DFT results

CHGNet 0.3.0 (machine-learned potential) run on hexagonal CdTe, +1% strain applied along the [0001] axis finished: ΔE vs. the undeformed cell = 0.177 meV atom⁻¹, longitudinal stress in uniaxial tension (+) or compression (−) = 0.157 GPa